## ordered Zr₀.₂₅Ti₀.₇₅Si (Pm, monoclinic), neutral B interstitial (Bᵢ), periodic cell with 32 atoms
DFT (r2SCAN) results
remark: doubtful: the average over energy may be far from the value at the Fermi level itself, and can even change the other way
electronic DOS in a window of about ±0.4 eV centered on the Fermi energy: 0.379 states/eV per atom

## AgPdMg₂ (P4/mmm, tetragonal)
DFT (PBEsol) results
electronic DOS in a window of about ±0.4 eV centered on the Fermi energy: 0.350 states/eV per atom

## TaZrPb₂O₆ (P4/mmm, tetragonal), N on the O site (NO) (next to 2 Ta), dopant: N, 16.7%
SCAN results
electronic DOS in a window of about ±0.4 eV centered on the Fermi energy: 0.001 states/eV per atom

## SrHg (Pm-3m), Ga substituting for Hg, 1 in 16
DFT (PBE) results
electronic DOS in a window of about ±0.4 eV centered on the Fermi energy: 0.693 states/eV per atom